[r2SCAN on r2SCAN+rVV10 geometries] bare, unpassivated (001) surface of the monoclinic polymorph of HfO₂, surface Hf atom (bonded to 4 O, and to O of the adsorbate; 0.8 Å below the adsorbate-free surface's top heavy atom) beside reacted iPrOH (split into C3H7O (on Hf) and H (on O)), 0.95 nm⁻² coverage (remark: the surface is metastable, as it has a lower form; other products may be lower): Hf Bader charge (ground state) = 2.54 e, Bader atomic charge q(Hf) in the core-hole final state, hole charge counted = 2.69 e